Q: What does DD-r2SCAN give for a Ti-site vacancy in anatase titanium dioxide (overall spin moment 0 μB when the defect charge is -2, 1 μB when it is -3, metastable arrangement when it is -2) (remark: one charge is never the lowest (negative U); a lower electronic state was found; one vibration describes it poorly; from an extrapolated curve; such values missed their lab check)?
A: The Huang–Rhys factor in charge state -3, starting from the geometry of charge state -2 is 110.